r2SCAN+rVV10 run on clean (100) surface of silicon with p(2×2) ordering of buckled dimers, C atom (in C12H29N3Ta; bonded to 2 H, N and C; one of 4 alike) of reacted Ta(NtBu)(NEt2)3 (split into C12H29N3Ta (on Si) and C4H10N (on Si)), areal coverage of 0.42 per square nanometer (remark: other products may be lower) finished: bond length C-H = 1.09 Å, bond length C-N = 1.46 Å, bond length C-C = 1.52 Å, height above the adsorbate-free surface's top heavy atom = 4.4 Å
r2SCAN+rVV10 run on hydroxylated hexagonal La₂O₃(0001) with a surface OH concentration of 10.0 × 10¹⁴ cm⁻², C atom (bonded to H, N and C; one of 2 alike) of intact adsorbed pyridine, areal coverage of 0.83 per square nanometer (remark: one of several forms of this termination; the surface is metastable, as it has a lower form) finished: bond length C-H = 1.09 Å, bond length C-N = 1.34 Å, bond length C-C = 1.39 Å, height above the adsorbate-free surface's top heavy atom = 1.4 Å
r2SCAN+rVV10 run on hydroxylated bixbyite In2O3(111), with 3.4 bridging OH per nm², C atom (in C2H3O2; bonded to 3 H and C) of the adsorbed product of the step OH* + AcOH → OAc* + H2O, coverage 0.56 per nm² (remark: the product may have lower forms) finished: bond length C-H = 1.09 Å, bond length C-C = 1.51 Å, height above the adsorbate-free surface's top heavy atom = 2.7 Å
r2SCAN+rVV10 run on clean Rh(111) surface, C atom (bonded to 3 H and N; one of 3 alike) of intact adsorbed AlH3(NMe3), areal coverage of 1.01 per square nanometer (remark: partly dissociated, with a bond stretched by over 18%) finished: bond length C-H = 1.09 Å, bond length C-N = 1.48 Å, height above the adsorbate-free surface's top heavy atom = 4.2 Å
r2SCAN+rVV10 run on O-precovered Ru(0001) (0.25 ML, hcp sites, 2×2), C atom (bonded to 2 H, N and C; C-N 1.46 Å, C-C 1.53 Å; one of 3 alike) of intact adsorbed Hf(NEtMe)4, areal coverage of 0.57 per square nanometer finished: bond length C-H = 1.10 Å, height above the adsorbate-free surface's top heavy atom = 4.1 Å
r2SCAN+rVV10 run on clean (1̄11)-oriented monoclinic HfO₂ surface, C atom (in C3H7O; bonded to 3 H and C; one of 2 alike) of the adsorbed product of the step Ti(OiPr)4 → Ti(OiPr)3* + OiPr*, areal coverage of 0.76 per square nanometer (remark: the product may have lower forms) finished: bond length C-H = 1.09 Å, bond length C-C = 1.52 Å, height above the adsorbate-free surface's top heavy atom = 2.6 Å
r2SCAN+rVV10 run on β-Si₃N₄(0001) surface with 6.0 NH₂ and 6.0 NH groups per nm², C atom (in C6H18N3Zr; bonded to 3 H and C; one of 2 alike) of the adsorbed product of the step N-Zr(NEtMe)3* + NH3 → N-Zr(NH2)(NEtMe)2* + HNEtMe (earlier: Zr(NEtMe)4 binds at N-H and loses NEtMe as HNEtMe), areal coverage of 0.67 per square nanometer (remark: the product may have lower forms) finished: bond length C-H = 1.09 Å, bond length C-C = 1.53 Å, height above the adsorbate-free surface's top heavy atom = 2.8 Å
r2SCAN+rVV10 run on hydroxylated (0001) surface of α-Al₂O₃ with a bridging OH density of 15.3 nm⁻², C atom (in a molecule with no bond to the surface; bonded to 3 H and Si; one of 3 alike) of intact adsorbed SiMe3(OMe), areal coverage of 0.73 per square nanometer finished: bond length C-H = 1.09 Å, bond length C-Si = 1.86 Å, height above the adsorbate-free surface's top heavy atom = 3.1 Å
r2SCAN+rVV10 run on clean Al(111) surface, C atom (in CH3; bonded to 3 H, and to Al of the surface; one of 2 alike) of the adsorbed product of the step AlMe2* → AlMe* + Me* (earlier: AlMe3 monomer dissociates at its bond to Me), areal coverage of 0.91 per square nanometer (remark: the product may have lower forms) finished: bond length C-H = 1.09 Å, bond length C-Al (to the surface) = 2.01 Å, height above the adsorbate-free surface's top heavy atom = 2.6 Å
r2SCAN+rVV10 run on bare NiSi(010), in the setting Pnma, whose b is the shortest axis, C atom (bonded to 3 H and C; 3.8 Å above the adsorbate-free surface's top heavy atom; one of 2 alike) of intact adsorbed SiH2(NEt2)2, coverage 0.44 per nm² (remark: the thin slab distorts; the surface is metastable, as it has a lower form) finished: bond length C-H = 1.09 Å, bond length C-C = 1.52 Å